At the PBE0-D3(BJ)/SMD//B3LYP-D4 level, the aqueous cleavage of the Ge-Ge bond of GeH3-GeH3 (a cluster model of germanium) by water (helped by H3PO4) (3 further explicit waters, etchant at 1 mol/L, an alternative to the lowest path found, direct path with no adduct) (remark: this method missed its lab check; ωB97M-V's barriers for Ge and SiGe are far above those from measured etch rates) shows a Gibbs free energy barrier at 25 °C (largest rise from the reactants or any preceding minimum) of 180.0 kJ/mol.
According to ωB97M-V/SMD//B3LYP-D4, the aqueous cleavage of the Si-Si bond of Si(SiH3)(OH)2-SiH3 (a cluster model of silicon) by F⁻ (6 further explicit waters, etchant at 1 mol/L, associative path) (remark: this method missed its lab check) has a Gibbs free energy barrier at 25 °C (largest rise from the reactants or any preceding minimum) of 34.4 kJ/mol, a log10 of the reaction rate per bond in 1/s from the Eyring equation at 25 °C with 1 M etchant of 6.8 and an Eyring log(k_2/M⁻¹ s⁻¹) per bond at 25 °C and infinite dilution of 6.8.
According to r2SCAN-D4/SMD//B3LYP-D4, the aqueous-phase oxidation of InCl2(H2O)-SbH2 (a model cluster for InSb) with H2O2 at the In-Sb bond (3 further explicit waters, etchant at 1 mol/L, a second alternative to the lowest path found, multistep oxidation) (remark: this method missed its lab check; rough, as a constrained structure stands in for a saddle; a closed shell was kept, though an open one is lower; the metal has fewer neighbors than in many solids, so may react far more easily than its film; the metal may hold too few waters; ωB97M-V's barriers on metals are below measured ones) has a Gibbs free energy barrier at 25 °C (largest rise from the reactants or any preceding minimum) of 53.1 kJ/mol.
At the DLPNO-CCSD(T)/CBS//B3LYP-D4 plus ωB97M-V/SMD solvation level, the aqueous cleavage of the Si-N bond of Si(NH2)3-NH2 (a cluster model of silicon nitride) by OH⁻ (2 further explicit waters, etchant at 1 mol/L, associative path) (remark: this method missed its lab check; ωB97M-V's Si-N barriers are far below those from measured etch rates) shows a Gibbs free energy barrier at 25 °C (largest rise from the reactants or any preceding minimum) of 73.7 kJ/mol and a log10 of the reaction rate per bond in 1/s from the Eyring equation at 25 °C with 1 M etchant of -0.1.
According to ωB97M-V/C-PCM//B3LYP-D4, wet-chemical Ge-Si bond oxidation in SiGe (GeH3-SiH3 cluster) by aqueous H2O2 containing HCl (3 further explicit waters, etchant at 1 mol/L, its parts already together, one-step oxidation) (remark: this method missed its lab check; ωB97M-V's barriers for Ge and SiGe are far above those from measured etch rates) has a Gibbs free energy barrier at 25 °C (largest rise from the reactants or any preceding minimum) of 143.3 kJ/mol and a decadic logarithm of the Eyring–Polanyi rate per bond in s⁻¹ at 25 °C with the pre-formed etchant complex at 1 mol dm⁻³ of -12.3.
According to DLPNO-CCSD(T)/CBS//B3LYP-D4 plus ωB97M-V/SMD solvation, the aqueous oxidation of the Si-Si bond of SiF3-SiH2SiH3 (a cluster model of silicon) by HO2⁻ (3 further explicit waters, etchant at 1 mol/L, multistep oxidation) (remark: this method missed its lab check; another path, with a much lower barrier, may be taken instead) has a Gibbs free energy barrier at 25 °C (largest rise from the reactants or any preceding minimum) of 75.7 kJ/mol and a log10 of the reaction rate per bond in 1/s from the Eyring equation at 25 °C with 1 M etchant of -0.5.
At the ωB97M-V/C-PCM//B3LYP-D4 level, the aqueous oxidation of the Si-Si bond of SiH(SiH3)2-SiH3 (a cluster model of silicon) by HO2⁻ (1 further explicit water, etchant at 1 mol/L, multistep oxidation) (remark: this method missed its lab check; with so few waters the barrier may be far off) shows a Gibbs free energy barrier at 25 °C (largest rise from the reactants or any preceding minimum) of 21.4 kJ/mol and a log10 of the reaction rate per bond in 1/s from the Eyring equation at 25 °C with 1 M etchant of 9.0.
At the LC-ωPBE-D3(BJ)/SMD//B3LYP-D4 level, the aqueous cleavage of the Si-C bond of Si(OH)3-CH3 (a cluster model of a low-k organosilicate) by acid hydrolysis with H3O⁺ (6 further explicit waters, etchant at 1 mol/L, an alternative to the lowest path found, direct path with no adduct) (remark: this method missed its lab check; probably too high, as the hydronium must stay beside the bond) shows a Gibbs free energy barrier at 25 °C (largest rise from the reactants or any preceding minimum) of 179.3 kJ/mol.